Simulation summary

Within GGA-PBE, rhombohedral V$_3$MoO$_6$ in R3, #146 (-1.2% strain applied along the [0001] axis) (remark: doubtful) is found to have a lattice constant a of 4.883 Å, a lattice constant c of 14.67 Å, a density of 5.670 g/cm³, a mean distance to the nearest neighbour of 1.972 Å, a shortest distance from Mo to its first shell of neighbours of 2.056 Å and a longest distance from Mo to its first shell of neighbours of 2.115 Å.